Computed values

When Cu2MnSnSSe3 (Cm) is calculated with PBEsol+SOC, the net magnetization is 0.61 μ_B/atom.